[DFT-PBE] SrLaAlO4 (space group I4mm), Pb substituting for Al, 1 in 5 (remark: doubtful: it includes the strain energy of another functional's geometry): substitution energy E_sub = 8.44 eV
[PBEsol+D3(BJ)] CdGeO3 (space group R-3c), substitutional Sb impurity at the Ge site, 1 out of 8 (remark: doubtful: it includes the strain energy of another functional's geometry): substitution energy E_sub = 1.58 eV
[DFT-PBE] Au5Sn (space group R32), substitutional Cd impurity at the Sn site, 1 out of 4 (remark: doubtful: it includes the strain energy of another functional's geometry): substitution energy E_sub = -0.11 eV
[DFT (LDA)] CoCuSi4 (space group R-3m), substitutional Fe impurity at the Co site, 1 out of 4 (remark: doubtful: it includes the strain energy of another functional's geometry): substitution energy E_sub = 0.01 eV
[DFT-r2SCAN] Ni (space group Fm-3m), substitutional Fe, 1 out of 27 (remark: doubtful: it includes the strain energy of another functional's geometry): substitution energy E_sub = -0.48 eV
[DFT-r2SCAN] CSi5 (space group C2/m), substitutional P impurity at the C site, 1 out of 6: substitution energy E_sub = -1.22 eV
[PET-MAD-S 1.6 (machine-learned potential)] zincblende GaP, substitutional Si impurity at the P site, 1 out of 16: substitution energy E_sub = 1.64 eV
[rev-vdW-DF2] WMoSeTe3 (space group P3m1), substitutional Br impurity at the Te site (site 1 of 3), 1 out of 12 (remark: doubtful): substitution energy E_sub = -0.01 eV